When the Ag2HfBr6(11-26) surface (space group R-3, #148) is calculated with r2SCAN+D4, the E_surf is 0.21 J/m^2.

We ran r2SCAN+rVV10 on rhombohedral K2Sn2O3 and found that its formation energy from the elements is -1.63 eV/atom.

We ran r2SCAN on the Fe3Ge(110) surface (space group Fm-3m, #225) and found that its E_surf is 1.70 J/m^2.

When antifluorite K2O (space group Fm-3m) is calculated with r2SCAN, the calculated density is 2.43 g/cm3, the ΔE vs. competing phases is -194 meV per atom and the cohesive energy of the solid is 2.68 eV/atom. Measurements on it find a density of 2.32 g/cm³ (CaF2 type) and a cohesive energy of 185 kcal/mol (298 K).